DFT results

Compound & Space group & Functional & Result \\
\hline
tetragonal BaPdCuSi₂ & I4̄m2, No. 119 & DFT-r2SCAN & imaginary part of the interband dielectric function at 3 eV 9.2; imaginary part of the interband dielectric function at 5 eV 6.8 \\
tetragonal EuNi₂Si₂ & I4/mmm, No. 139 & DFT-r2SCAN & imaginary part of the interband dielectric function at 3 eV 8.8; imaginary part of the interband dielectric function at 5 eV 7.4 \\
tetragonal MnAgZn₄ & P4/mmm, No. 123 & DFT-r2SCAN & imaginary part of the interband dielectric function at 3 eV 13; imaginary part of the interband dielectric function at 5 eV 4.2 \\
CrMnCoGe & F-43m & DFT-r2SCAN & imaginary part of the interband dielectric function at 0.5 eV 5.8; imaginary part of the interband dielectric function at 0.75 eV 22; imaginary part of the interband dielectric function at 1 eV 37; imaginary part of the interband dielectric function at 1.25 eV 34; imaginary part of the interband dielectric function at 1.5 eV 25; imaginary part of the interband dielectric function at 2 eV 28 \\
hexagonal TaPtSi & P6̄2m, No. 189 & DFT-r2SCAN & imaginary part of the interband dielectric function at 0.5 eV 46; imaginary part of the interband dielectric function at 0.75 eV 31; imaginary part of the interband dielectric function at 1 eV 23; imaginary part of the interband dielectric function at 1.25 eV 25; imaginary part of the interband dielectric function at 1.5 eV 29; imaginary part of the interband dielectric function at 2 eV 15 \\
hexagonal Mg₃Pd₂PtGa₃ & P6̄2m, No. 189 & DFT-r2SCAN & imaginary part of the interband dielectric function at 3 eV 5.4; imaginary part of the interband dielectric function at 5 eV 5.0 \\
beta-nickel sulphide & - & DFT-r2SCAN & imaginary part of the interband dielectric function at 0.5 eV 19; imaginary part of the interband dielectric function at 0.75 eV 41; imaginary part of the interband dielectric function at 1 eV 31; imaginary part of the interband dielectric function at 1.25 eV 26; imaginary part of the interband dielectric function at 1.5 eV 25; imaginary part of the interband dielectric function at 2 eV 19 \\
rhombohedral CaY₃In₄ & R3̄m, No. 166 & DFT-r2SCAN & imaginary part of the interband dielectric function at 0.5 eV 22; imaginary part of the interband dielectric function at 0.75 eV 19; imaginary part of the interband dielectric function at 1 eV 34; imaginary part of the interband dielectric function at 1.25 eV 31; imaginary part of the interband dielectric function at 1.5 eV 29; imaginary part of the interband dielectric function at 2 eV 26 \\
orthorhombic HfZr₂As₃ & Immm, No. 71 & DFT-r2SCAN & imaginary part of the interband dielectric function at 3 eV 11; imaginary part of the interband dielectric function at 5 eV 11 \\
monoclinic Y₆BiTe₅ & C2/m, No. 12 & r2SCAN+rVV10 & imaginary part of the interband dielectric function at 0.5 eV 10; imaginary part of the interband dielectric function at 0.75 eV 3.3; imaginary part of the interband dielectric function at 1 eV 2.2; imaginary part of the interband dielectric function at 1.25 eV 1.9; imaginary part of the interband dielectric function at 1.5 eV 1.9; imaginary part of the interband dielectric function at 2 eV 2.5 \\
trigonal Pd₄Cu₂Zn₃ & P3̄m1, No. 164 & DFT-r2SCAN & imaginary part of the interband dielectric function at 0.5 eV 56; imaginary part of the interband dielectric function at 0.75 eV 27; imaginary part of the interband dielectric function at 1 eV 25; imaginary part of the interband dielectric function at 1.25 eV 29; imaginary part of the interband dielectric function at 1.5 eV 24; imaginary part of the interband dielectric function at 2 eV 14 \\
cubic ScTiCoIr & F4̄3m, No. 216 & DFT-r2SCAN & imaginary part of the interband dielectric function at 0.5 eV 41; imaginary part of the interband dielectric function at 0.75 eV 26; imaginary part of the interband dielectric function at 1 eV 22; imaginary part of the interband dielectric function at 1.25 eV 21; imaginary part of the interband dielectric function at 1.5 eV 18; imaginary part of the interband dielectric function at 2 eV 23 \\
ErPtGe & Pnma & DFT-r2SCAN & imaginary part of the interband dielectric function at 0.5 eV 28; imaginary part of the interband dielectric function at 0.75 eV 24; imaginary part of the interband dielectric function at 1 eV 21; imaginary part of the interband dielectric function at 1.25 eV 16; imaginary part of the interband dielectric function at 1.5 eV 18; imaginary part of the interband dielectric function at 2 eV 14 \\
tetragonal Sr₂CuIO₆ & I4/m, No. 87 & DFT-r2SCAN & imaginary part of the interband dielectric function at 3 eV 0.69; imaginary part of the interband dielectric function at 5 eV 2.1 \\
Ba4Pt2Au5 & P2/m & DFT-r2SCAN & imaginary part of the interband dielectric function at 0.5 eV 30; imaginary part of the interband dielectric function at 0.75 eV 15; imaginary part of the interband dielectric function at 1 eV 15; imaginary part of the interband dielectric function at 1.25 eV 17; imaginary part of the interband dielectric function at 1.5 eV 17; imaginary part of the interband dielectric function at 2 eV 10 \\
tetragonal Sc₂Ni₂Bi & P4/mbm, No. 127 & DFT-r2SCAN & imaginary part of the interband dielectric function at 3 eV 17; imaginary part of the interband dielectric function at 5 eV 8.0 \\
orthorhombic La₆Mg₅Ag & Cmmm, No. 65 & DFT-r2SCAN & imaginary part of the interband dielectric function at 0.5 eV 44; imaginary part of the interband dielectric function at 0.75 eV 32; imaginary part of the interband dielectric function at 1 eV 31; imaginary part of the interband dielectric function at 1.25 eV 33; imaginary part of the interband dielectric function at 1.5 eV 27; imaginary part of the interband dielectric function at 2 eV 15 \\
monoclinic TiWC & P2₁/c, No. 14 & DFT-r2SCAN & imaginary part of the interband dielectric function at 0.5 eV 61; imaginary part of the interband dielectric function at 0.75 eV 48; imaginary part of the interband dielectric function at 1 eV 39; imaginary part of the interband dielectric function at 1.25 eV 31; imaginary part of the interband dielectric function at 1.5 eV 26; imaginary part of the interband dielectric function at 2 eV 21 \\
triclinic Pd₄Cu₅Si & P1̄, No. 2 & DFT-r2SCAN & imaginary part of the interband dielectric function at 3 eV 9.5; imaginary part of the interband dielectric function at 5 eV 5.4 \\
orthorhombic Eu₅Cd₂Sb₅F & Cmcm, No. 63 & r2SCAN+rVV10 & imaginary part of the interband dielectric function at 0.5 eV 8.6; imaginary part of the interband dielectric function at 0.75 eV 6.9; imaginary part of the interband dielectric function at 1 eV 7.8; imaginary part of the interband dielectric function at 1.25 eV 7.6; imaginary part of the interband dielectric function at 1.5 eV 4.9; imaginary part of the interband dielectric function at 2 eV 5.6 \\
orthorhombic Mg₆AgAu₅ & Cmmm, No. 65 & DFT-r2SCAN & imaginary part of the interband dielectric function at 3 eV 2.7; imaginary part of the interband dielectric function at 5 eV 2.7 \\
orthorhombic HfIrAl₂ & Cmcm, No. 63 & DFT-r2SCAN & imaginary part of the interband dielectric function at 3 eV 12; imaginary part of the interband dielectric function at 5 eV 9.2 \\
Sr2Ca2In2N & I41/amd & DFT-r2SCAN & imaginary part of the interband dielectric function at 0.5 eV 8.7; imaginary part of the interband dielectric function at 0.75 eV 7.6; imaginary part of the interband dielectric function at 1 eV 7.2; imaginary part of the interband dielectric function at 1.25 eV 14; imaginary part of the interband dielectric function at 1.5 eV 17; imaginary part of the interband dielectric function at 2 eV 18 \\
orthorhombic BaPt₅Si₂ & Immm, No. 71 & DFT-r2SCAN & imaginary part of the interband dielectric function at 3 eV 11; imaginary part of the interband dielectric function at 5 eV 6.2 \\
tetragonal Lu₂CoGa₈ & P4/mmm, No. 123 & DFT-r2SCAN & imaginary part of the interband dielectric function at 0.5 eV 41; imaginary part of the interband dielectric function at 0.75 eV 34; imaginary part of the interband dielectric function at 1 eV 40; imaginary part of the interband dielectric function at 1.25 eV 41; imaginary part of the interband dielectric function at 1.5 eV 33; imaginary part of the interband dielectric function at 2 eV 33 \\
tetragonal LaNi₂Al₉ & I4₁/amd, No. 141 & DFT-r2SCAN & imaginary part of the interband dielectric function at 3 eV 17; imaginary part of the interband dielectric function at 5 eV 7.1 \\
hexagonal SnNb₃O₆ & P6₃/mcm, No. 193 & DFT-r2SCAN & imaginary part of the interband dielectric function at 0.5 eV 0.96; imaginary part of the interband dielectric function at 0.75 eV 0.86; imaginary part of the interband dielectric function at 1 eV 0.77; imaginary part of the interband dielectric function at 1.25 eV 0.50; imaginary part of the interband dielectric function at 1.5 eV 0.05; imaginary part of the interband dielectric function at 2 eV 2.2 \\
tetragonal MgCoPd₆ & P4/mmm, No. 123 & DFT-r2SCAN & imaginary part of the interband dielectric function at 0.5 eV 65; imaginary part of the interband dielectric function at 0.75 eV 50; imaginary part of the interband dielectric function at 1 eV 42; imaginary part of the interband dielectric function at 1.25 eV 39; imaginary part of the interband dielectric function at 1.5 eV 27; imaginary part of the interband dielectric function at 2 eV 19 \\
hexagonal Ta₄ZnSiC₂ & P6̄m2, No. 187 & DFT-r2SCAN & imaginary part of the interband dielectric function at 3 eV 13; imaginary part of the interband dielectric function at 5 eV 9.6 \\
monoclinic Ba₅In₄ & C2/m, No. 12 & DFT-r2SCAN & imaginary part of the interband dielectric function at 0.5 eV 29; imaginary part of the interband dielectric function at 0.75 eV 24; imaginary part of the interband dielectric function at 1 eV 25; imaginary part of the interband dielectric function at 1.25 eV 21; imaginary part of the interband dielectric function at 1.5 eV 18; imaginary part of the interband dielectric function at 2 eV 15 \\
orthorhombic TaPt₆Cu₅ & Cmmm, No. 65 & DFT-r2SCAN & imaginary part of the interband dielectric function at 0.5 eV 79; imaginary part of the interband dielectric function at 0.75 eV 45; imaginary part of the interband dielectric function at 1 eV 40; imaginary part of the interband dielectric function at 1.25 eV 31; imaginary part of the interband dielectric function at 1.5 eV 30; imaginary part of the interband dielectric function at 2 eV 25 \\
orthorhombic NaPd₃Si₂ & Imm2, No. 44 & DFT-r2SCAN & imaginary part of the interband dielectric function at 0.5 eV 37; imaginary part of the interband dielectric function at 0.75 eV 23; imaginary part of the interband dielectric function at 1 eV 30; imaginary part of the interband dielectric function at 1.25 eV 26; imaginary part of the interband dielectric function at 1.5 eV 21; imaginary part of the interband dielectric function at 2 eV 16 \\